Computed values

Task: estimate the r2SCAN result for MgAl2O4 [R-3m].
Answer: bulk modulus 94 GPa
Experiment gives MgAl2O4 (Fd-3m) a bulk modulus of 196.9 GPa (adiabatic).